DFT results

According to PBEsol, Pb₃MgSnS₅ in I4mm (external pressure of 2 GPa) has a lattice parameter a of 4.051 Å, a c of 28.38 Å, a density of 6.596 g/cm³, an average nearest-neighbour interatomic distance of 2.688 Å and a Mg-site bond length averaged over the 6 nearest neighbours of 2.744 Å.
At the vdW-DF-cx level, ordered MnSe₀.₂₅Te₀.₇₅ in Pmm2 (shear strain of +5.4% between the [100] and [001] directions) shows a largest atomic spin magnetic moment of 3.816 μ_B.
According to PBE, LaLuAl₂O₆ in Pmma (-2.4% isotropic strain within the (010) plane) has an average electron effective mass of 0.75 mₑ.
At the revPBE level, a two-dimensional structure of VHf₂S₆ shows a calculated E_gap of 0.0 eV.